Computed values

Formula	Space group	Case	Functional	Half-trace of the in-plane stress tensor (compression negative) [GPa]
Ge4Si	Imma	under biaxial strain of +3% in the (001) plane	PBEsol	3.588